Computed values

an O vacancy near the interface of amorphous Hf0.5Zr0.5O2 on amorphous SiO2 (5.6 Å into the amorphous Hf0.5Zr0.5O2 from interface 1, at a site bonded to 3 Zr) was studied in HSE06 (remark: one site in one model; the glass itself may hold the carrier; not converged with the cell's size; this method missed its lab check), where its vertical charge transition level above the VBM of amorphous Hf0.5Zr0.5O2 (charge -1 → -2) equals 5.45 eV, its Franck-Condon relaxation energy in charge state -2 after the vertical transition from -1 equals 0.68 eV, its vertical charge transition level above the VBM of amorphous Hf0.5Zr0.5O2 (charge -2 → -1) equals 4.08 eV, its Franck-Condon relaxation energy in charge state -1 after the vertical transition from -2 equals 0.69 eV and its configuration coordinate displacement ΔQ for the -1/-2 transition equals 2.7 amu^½ Å.